Simulation summary

- Ti3RhPt2 [P4/mmm], (101) surface plane, t_film = 10.9 Å: r2SCAN density of states within about 0.2 eV of the Fermi level 0.991 states/eV per atom
- SrIrGe3 [I4mm], (100) surface plane, t_film = 8.9 Å: r2SCAN density of states within about 0.2 eV of the Fermi level 0.451 states/eV per atom
- VB (vanadium monoboride) [Pnma], (001) surface plane, t_film = 8.5 Å: HSE06 density of states within about 0.2 eV of the Fermi level 0.320 states/eV per atom
- Zr2TiVN4 [R3m], (11-20) surface, 7.7 Å film: r2SCAN density of states within about 0.2 eV of the Fermi level 0.506 states/eV per atom